Calculated properties

Within SevenNet-0+D3(BJ) (machine-learned potential), Ba5 Bi2 O1 S1 (space group P4/mmm) is found to have an elastic modulus C44 of 11.24 GPa, a Hill-averaged Poisson ratio of 0.315, a speed of sound (longitudinal, polycrystalline) of 2.967 km s⁻¹, a transverse sound velocity v_t of the polycrystalline aggregate of 1.542 km s⁻¹ and a Debye temperature from elastic constants of 153.7 K. Cs1 Pb1 Sb1 (space group P63mc) was studied in MACE-MPA-0 (machine-learned potential), where its elastic modulus C44 equals 9.85 GPa, its Hill-averaged Poisson ratio equals 0.292, its speed of sound (longitudinal, polycrystalline) equals 2.304 km s⁻¹, its transverse sound velocity v_t of the polycrystalline aggregate equals 1.248 km s⁻¹ and its Debye temperature from elastic constants equals 116.8 K. Within MACE-MPA-0 (machine-learned potential), Mo1 O8 Sr1 V2 (space group C2/m) is found to have an elastic modulus C44 of 27.25 GPa, a Hill-averaged Poisson ratio of 0.328, a speed of sound (longitudinal, polycrystalline) of 5.476 km s⁻¹, a transverse sound velocity v_t of the polycrystalline aggregate of 2.771 km s⁻¹ and a Debye temperature from elastic constants of 368.3 K. Within PET-OMat-S (machine-learned potential), Ce1 Ni1 Pb1 (space group P63/mmc) is found to have an elastic modulus C44 of 41.44 GPa and a Hill-averaged Poisson ratio of 0.373. Within DFT-PBEsol, Fe1 In1 Ru1 Ta1 (space group F-43m) (lattice fixed to that of TaRuFeAl) is found to have an elastic modulus C44 of 163.8 GPa, a maximum local spin moment of 0.000 μB, a Hill-averaged Poisson ratio of 0.316, a speed of sound (longitudinal, polycrystalline) of 6.221 km s⁻¹, a transverse sound velocity v_t of the polycrystalline aggregate of 3.224 km s⁻¹ and a Debye temperature from elastic constants of 451.2 K. Within PET-OMat-S (machine-learned potential), Ga1 Hf2 N1 (space group P63/mmc) is found to have an elastic modulus C44 of 110.2 GPa, a Hill-averaged Poisson ratio of 0.246, a speed of sound (longitudinal, polycrystalline) of 4.889 km s⁻¹, a transverse sound velocity v_t of the polycrystalline aggregate of 2.836 km s⁻¹ and a Debye temperature from elastic constants of 375.1 K. Within DFT-HSE06, C1 Co1 Mg1 Rh2 (space group P4/mmm) (remark: doubtful: the run may have ended in a false, metastable or unconverged electronic or spin state) is found to have an elastic modulus C44 of -61.70 GPa. Within PET-OMat-S (machine-learned potential), Ca1 Ge1 Pt2 Zn1 (space group P4/nmm) is found to have an elastic modulus C44 of 35.01 GPa, a Hill-averaged Poisson ratio of 0.387, a speed of sound (longitudinal, polycrystalline) of 3.672 km s⁻¹, a transverse sound velocity v_t of the polycrystalline aggregate of 1.579 km s⁻¹ and a Debye temperature from elastic constants of 199.5 K.